First-principles data

low-density a-InGaZnO4 (ρ = 5.24 g/cm³), Zn atom (bonded to 4 O; 2.80 Å from the defect) at interstitial H (charge +1; as a hydroxyl; nearest metals Zn at 2.4 Å, In at 2.6 Å, Zn at 2.6 Å, Zn at 2.8 Å and In at 2.9 Å); HSE06 on r2SCAN geometries (remark: such values missed their lab check; a learned potential made the glass); ⁶⁷Zn quadrupole coupling constant (C_Q): -23.0 MHz